Calculations on the neutral tin vacancy in La3Sn5 (Cmcm, orthorhombic) (8f (0, 0.18, 0.55), under tin-rich growth conditions) with r2SCAN meta-GGA yield a formation energy of 0.59 eV.
Calculations on a neutral Y vacancy in CaYPd4Al2 (P-6m2) (Y-rich) with r2SCAN meta-GGA yield a unrelaxed formation energy of 3.92 eV and a change of net moment of 0.0 μB.
With r2SCAN meta-GGA, we obtain for the neutral scandium vacancy in InSSc2 (R-3m, rhombohedral) (Sc-rich growth conditions) a unrelaxed formation energy of 2.32 eV and a change of net moment of 0.0 μB.
Calculations on calcium substituting for hafnium neighboring scandium substituting for hafnium in baddeleyite-type HfO2 with HSE06 hybrid DFT (remark: the host may rearrange around Ca_Hf–Sc_Hf(0); the host may rearrange around Ca_Hf(0); the host may rearrange around Sc_Hf(+1)) yield a binding energy (positive if they attract) (Fermi level at the host's own trapped hole's level) of 0.67 eV.
Calculations on a dilute Ga solute in orthorhombic GeNi2 with r2SCAN meta-GGA (remark: it replaces Ge; with a chemical potential of -0.4 eV for the replaced atom) yield a heat of solution from its element of -0.73 eV.
Calculations on silicon substituting for aluminum in Al2GaN3 (Cc, monoclinic) (position 4a, x/a = 0.5, y/b = 0.08, z/c = 0.5) with HSE06 hybrid DFT yield a transition level above valence band (+1/0) of 4.49 eV and a transition level below conduction band (+1/0) of 0.07 eV.
Calculations on the (10-14) surface of As6Hf4O24Sr (R-3, rhombohedral) (O termination above Hf2O2) with r2SCAN meta-GGA yield an outer atoms move out from slab middle (O) of -0.02 Å.
With r2SCAN with HSE06 band edges, we obtain for iron substituting for copper in AlCuSeTe (Cc, monoclinic) an emission width at 300 K (electron capture at charge +1) of 0.20 eV.
Calculations on interstitial Sc in KScO2 (R-3m) with r2SCAN with HSE06 band edges (remark: further charges may be stable) yield a zero phonon line (hole capture at charge +1) of 3.60 eV, a relaxation energy (hole capture at charge +1) of 0.91 eV, a mean phonon energy (hole capture at charge +1) of 52 meV, a classical barrier to nonradiative capture (hole capture at charge +1) of 2.01 eV, an emission peak if radiative (hole capture at charge +1) of 2.70 eV and an emission width at 300 K (hole capture at charge +1) of 0.58 eV.
Calculations on the (10-11) surface of Al3Nb2Ni (P63/mmc, hexagonal) (a half layer of Ni termination above 2 Al) with r2SCAN meta-GGA yield a surface energy of 2.51 J/m².
Calculations on fluorine substituting for sulfur in GaS3Y (Ama2, orthorhombic) (Wyckoff 4b, (x, y, z) = (0.25, 0.39, 0.71)) with r2SCAN+rVV10 with HSE06 band edges yield a unpaired electrons (charge +1) of 0.00, a unpaired electrons (charge 0) of 1 and a unpaired electrons (charge -1) of 0.00.
Calculations on Li on Zn's site next to a vacancy of In in InGaZnO4 (P2/m) (an ordered alloy) with HSE06 hybrid DFT (remark: Li_Zn–v_In(+1) can rearrange into a lower defect; the host may rearrange around Li_Zn–v_In(+1); a lower state of Li_Zn–v_In(+1) may be missing; Li_Zn–v_In(0) can rearrange into a lower defect; the host may rearrange around Li_Zn–v_In(0); Li_Zn–v_In can rearrange into a lower defect) yield a transition level above valence band (+1/0) of 0.36 eV and a transition level below conduction band (+1/0) of 2.63 eV.
With HSE06 hybrid DFT, we obtain for interstitial H in pyrite-type SnO2 (Pa-3) a transition level above valence band (+1/0) of 2.57 eV and a transition level below conduction band (+1/0) of 0.00 eV.
With HSE06 hybrid DFT, we obtain for interstitial aluminum in ordered In0.5Al0.5N (Pna21, orthorhombic) (remark: further charges may be stable) a transition level above valence band (+3/+2) of 2.38 eV, a transition level below conduction band (+3/+2) of 0.40 eV, a transition level above valence band (+2/+1) of 2.57 eV, a transition level below conduction band (+2/+1) of 0.21 eV, a transition level above valence band (+1/0) of 2.75 eV and a transition level below conduction band (+1/0) of 0.03 eV.
Calculations on the (110) surface of ordered Ba0.5Sr0.5HfO3 (I-42m, tetragonal) (O termination above Hf2O2, from the bulk band edges) with r2SCAN meta-GGA yield an electron affinity of 1.40 eV.
Calculations on the (110) surface of ordered BeSn0.5Si0.5P2 (I-4, tetragonal) (BeSnP2 termination above P, from the bulk band edges) with r2SCAN meta-GGA yield an ionization energy of 5.39 eV.
With HSE06 hybrid DFT, we obtain for sulfur substituting for nitrogen in BeCN2 (I-42d, tetragonal) a transition level above valence band (+1/-1) of 2.86 eV, a transition level below conduction band (+1/-1) of 2.94 eV, a transition level above valence band (-1/-2) of 5.11 eV, a transition level below conduction band (-1/-2) of 0.70 eV, a transition level above valence band (-2/-3) of 5.12 eV and a transition level below conduction band (-2/-3) of 0.68 eV.
Calculations on the (010) surface of FO7Ta3 (Cmmm, orthorhombic) (O termination above Ta) with r2SCAN meta-GGA yield a surface energy of 0.96 J/m².
Calculations on interstitial tin in O4SnSr2 (Cmce, orthorhombic) (growth conditions most conducive to defect formation) with r2SCAN with HSE06 band edges (remark: further charges may be stable) yield a formation energy with Fermi level at valence band top (charge +4) of -6.08 eV, a formation energy with Fermi level at valence band top (charge +3) of -3.27 eV, a formation energy with Fermi level at valence band top (charge +2) of -1.29 eV and a formation energy with Fermi level at valence band top (charge 0) of 5.91 eV.
With r2SCAN meta-GGA, we obtain for the (100) surface of GePdU (Pnma, orthorhombic) (U termination above PdGe) a moment within spheres of topmost atoms (U) of 2.64 μB.
With r2SCAN with HSE06 band edges, we obtain for nitrogen substituting for oxygen in ordered Ba0.5Sr0.5O (R-3m, rhombohedral) (growth conditions most conducive to defect formation) a formation energy with Fermi level at valence band top (charge +3) of -1.83 eV, a formation energy with Fermi level at valence band top (charge +2) of -1.13 eV, a formation energy with Fermi level at valence band top (charge +1) of -0.05 eV, a formation energy with Fermi level at valence band top (charge 0) of 1.29 eV and a formation energy with Fermi level at valence band top (charge -1) of 3.75 eV.
With r2SCAN meta-GGA, we obtain for the (10-10) surface of Ba3LaO9Ru2 (P63/mmc, hexagonal) (a half layer of Ba2La2 termination above O, from the bulk band edges) an electron affinity of 1.63 eV.
With r2SCAN with HSE06 band edges, we obtain for aluminum substituting for titanium in ordered BaZr0.5Ti0.5O3 (Fm-3m, cubic) (growth conditions most conducive to defect formation) a formation energy with Fermi level at valence band top (charge +1) of 1.13 eV, a formation energy with Fermi level at valence band top (charge 0) of 1.49 eV and a formation energy with Fermi level at valence band top (charge -1) of 2.08 eV.
With r2SCAN with HSE06 band edges, we obtain for antimony substituting for tin in CaSnSr (Pnma, orthorhombic) a transition level above valence band (+1/0) of 0.66 eV and a transition level below conduction band (+1/0) of 0.01 eV.
Calculations on the silver vacancy in AgAuSe3Te (P21/m, monoclinic) with HSE06 hybrid DFT yield a transition level above valence band (0/-1) of 0.02 eV and a transition level below conduction band (0/-1) of 0.21 eV.
Calculations on the (100) surface of BaMoO4 (I41/amd) (ending in O over BaMoO2, from the bulk band edges) with HSE06 hybrid DFT yield an ionization energy of 8.44 eV.
Calculations on lithium substituting for gallium neighboring lithium at an interstitial site in beta-Ga2O3 with PBE0 (remark: the host may rearrange around Li_Ga–Li_i(+2)) yield a transition level above valence band (+2/+1) of 1.05 eV.
Calculations on the (100) surface of olivine-type Cl4Na2Zn (Na termination above 2 Cl, from the bulk band edges) with HSE06 hybrid DFT yield an ionization energy of 7.83 eV.
Calculations on a random alloy of (InxLa1−x)2O3 (x = 0.104) (Ia-3, cubic) with r2SCAN meta-GGA yield a mixing energy of 32.3 meV/atom, an interaction parameter of 0.866 eV per shared site, a density of 5.97 g/cm³ and a volume above Vegard's law of 0.2 %.
With r2SCAN+rVV10 with HSE06 band edges, we obtain for iron substituting for zinc in MoO6TeZn (P21212, orthorhombic) an emission width at 300 K (hole capture at charge 0) of 0.54 eV.
Calculations on the (001) surface of MgN4Ta2 (Cmcm, orthorhombic) (a half layer of MgN termination above N, from the bulk band edges) with HSE06 hybrid DFT yield an electron affinity of 5.11 eV.
Calculations on Al and Fe on each other's sites in Fe3Al (Fm-3m) (charge: 0) with r2SCAN meta-GGA yield an energy to exchange two nearby atoms of -0.26 eV.